Simulation summary

(110)-oriented GaAs with 1.5 × 10¹⁴ chlorine atoms/cm² added to its bare surface, recoil ejection of GaCl from the surface, kick along the outward normal to the group GaCl as a whole, which has 3 Ga-As bonds to the surface and whose Ga lies 1.79 Å below the highest atom, 1.35 nm² cell at 0 K, one trajectory after a recoil of 5.022 eV by r2SCAN molecular dynamics -> greatest force pulling the GaCl back 2.37 eV/Å, rise of the GaCl at the greatest force 1.19 Å, angle of its flight from the normal (as the GaCl comes clear) 61 degrees, kinetic energy of its lateral motion (as the GaCl comes clear) 0.23 eV, kinetic energy of its rotation and vibration (as the GaCl comes clear) 0.13 eV, kinetic energy of the slab (as the GaCl comes clear) 0.70 eV